Computed values

crystal, symmetry, method, electronic density of states near the Fermi level (within about 0.2 eV) [states/eV per atom], ⟨vF⟩ [10⁵ m/s], spin polarization P close to the Fermi level [%], maximum local spin moment [Bohr magnetons]
tetragonal ZnMnO2, #99, rev-vdW-DF2, 0.252, 4.655, 16.29, 3.480